We ran HSE06 on r2SCAN geometries on a Ga atom (bonded to 4 O; 3.70 Å from the defect) at interstitial H (charge +1; as a hydroxyl; nearest metals Zn at 2.6 Å, In at 2.6 Å, In at 2.7 Å, Zn at 2.9 Å and Zn at 3.1 Å) in low-density a-InGaZnO4 model with ρ = 5.24 g·cm⁻³ (remark: such values missed their lab check; a learned potential made the glass) and found that its ⁷¹Ga C_Q is 20.0 MHz. When the reaction [C2F3O2]* + Mo(CO)6 → [C2F3O2]Mo(CO)5* + CO at a full inhibitor layer of CF3COOH (bound by CF3COOH + OH* → C2O2F3* + H2O; 3.4 per nm²), less one molecule per cell, on a-SiO2 with a surface OH coverage of 4.1 per nm² (1.45 nm² of surface per supercell) is calculated with r2SCAN+rVV10 (remark: not checked against measurements; an unconfirmed saddle; one patch of a glass that a learned potential made; the slab has a lower form), the saddle-point energy relative to the isolated reactants is 0.86 eV and the activation barrier from the adsorbed state is 1.54 eV.